Computed values

- intermetallic Hf4Mn2FeCo5 in C2/m: HISS calculated band gap 0.0 eV